Computed values

At the PBEsol level, a (110) slab of lautite (CuAsS) (5.3 Å film) shows an E_vac − E_CBM of 4.80 eV. At the vdW-DF3-opt2 level, the (10-10) surface of Tl2ZrF6 in P-3m1 (15.8 Å film) shows an E_vac − E_CBM of 2.43 eV. According to r2SCAN, a (100) slab of In2GaAs2Sb in I-4m2, tetragonal (10.7 Å film) has an E_vac − E_CBM of 4.10 eV. According to HISS+SOC, the (11-20) surface of CdGaSbSe in R3m (6.5 Å film) has an E_vac − E_CBM of 4.02 eV. At the r2SCAN level, a (001) slab of Rh2WO6 in P4_2/mnm, tetragonal (4.5 Å film) shows an E_vac − E_CBM of 4.85 eV. At the r2SCAN level, a Ni(Li) center in a sheet of LiH2N (8.33% Ni) (remark: doubtful) shows an E_vac − E_CBM of 2.83 eV. At the rVV10 level, an atomically thin sheet of ScSiSe3 in R-3, rhombohedral (2 layers) shows an E_vac − E_CBM of 5.02 eV. According to TASK, a (11-20) slab of InAl3BAs5 in R3m, rhombohedral (7.9 Å film) has an E_vac − E_CBM of 3.65 eV. According to HSE06, a neutral V(O) center (next to 1 Mn and 2 Pt) in a sheet of MnPt3O8 (36-atom cell) (remark: not the ground state) has an E_vac − E_CBM of 6.52 eV. At the r²SCAN+D3(BJ)-ATM level, a (001) slab of LaBiO4 in C2/c, monoclinic (6.2 Å film) shows an E_vac − E_CBM of 4.42 eV. At the HISS level, an atomically thin sheet of BiInTe3 in P2_1/m, monoclinic (2 layers) shows an E_vac − E_CBM of 4.50 eV. At the PBEsol level, the (100) surface of MgSnFeF6 in C2 (7.9 Å film) shows an E_vac − E_CBM of 3.53 eV. At the HSE06 level, the (10-10) surface of CaAuSb in P63mc (8.1 Å film) shows an E_vac − E_CBM of 3.60 eV. At the rVV10 level, an atomically thin sheet of Bi2Sb2STe5 in P2/m, monoclinic (1 layer) shows an E_vac − E_CBM of 4.67 eV. At the HSE06 level, a (101) slab of YSeF in P4/nmm, tetragonal (10.1 Å film) shows an E_vac − E_CBM of 2.23 eV. According to r2SCAN, a (100) slab of HgZn2S3 in Imm2, orthorhombic (5.8 Å film) has an E_vac − E_CBM of 3.97 eV. According to HISS, a (100) slab of CdZn2SSe2 in I-4m2, tetragonal (4.0 Å film) has an E_vac − E_CBM of 3.06 eV. According to HSE06, an atomically thin sheet of Sn2S3 has an E_vac − E_CBM of 4.36 eV. At the LDA level, a (100) slab of ZrS2 in P2_1/m, monoclinic (19.2 Å film) shows an E_vac − E_CBM of 5.21 eV. At the HISS+SOC level, a (10-11) slab of Hf2CN4 in P-3m1, trigonal (11.3 Å film) shows an E_vac − E_CBM of 2.30 eV. At the HISS+SOC level, a (10-10) slab of Pb6STe5 in P-3m1, trigonal (3.9 Å film) shows an E_vac − E_CBM of 4.31 eV. According to HSE06@PBE, an atomically thin sheet of HfZrSSe3 in Cm, monoclinic (1 layer) has an E_vac − E_CBM of 4.77 eV. According to r²SCAN+D3(BJ), an atomically thin sheet of Hf3Zr2S6Te4 in Cm, monoclinic (2 layers) has an E_vac − E_CBM of 4.98 eV. According to WC, the (100) surface of Ba2GaAsP in Pmmn (8.6 Å film) has an E_vac − E_CBM of 2.88 eV. At the HSE06 level, a (110) slab of Ta2Se3 in P2_1/m, monoclinic (11.9 Å film) (remark: doubtful: this k-mesh is coarse for a metal) shows an E_vac − E_CBM of 3.31 eV. At the HSE06 level, a (110) slab of TaOsSb in F-43m, cubic (13.1 Å film) shows an E_vac − E_CBM of 4.06 eV. At the HSEsol level, a (11-20) slab of rhombohedral BaBiO3 (12.4 Å film) shows an E_vac − E_CBM of 3.79 eV. At the PBEsol level, the (100) surface of K2CN2 in C2/m (8.1 Å film) shows an E_vac − E_CBM of 1.28 eV. At the PBEsol level, a (010) slab of AgBi2S3Cl in P2_1/m, monoclinic (4.0 Å film) shows an E_vac − E_CBM of 3.93 eV. According to HSE06@PBE, an atomically thin sheet of W3MoS7Se in Pm, monoclinic (2 layers) (remark: doubtful) has an E_vac − E_CBM of 3.51 eV. According to LDA, a (100) slab of K5AuI4 in I4/mmm, tetragonal (9.8 Å film) has an E_vac − E_CBM of 2.24 eV. According to HSEsol, an atomically thin sheet of Li2PdBr6 in P-31m, trigonal (2 layers) has an E_vac − E_CBM of 5.63 eV.